{"formula": "adsorbed SiBrCl3 on the silicon-terminated (210) surface of HfSi (indexed with b < c < a)", "xc": "rev-vdW-DF2", "minimum adsorbate–surface Br–Hf distance [Å]": 2.88, "maximum Cl–Si bond distance in the adsorbate [Å]": 2.04, "d_Si–Br of the adsorbed species [Å]": 2.27}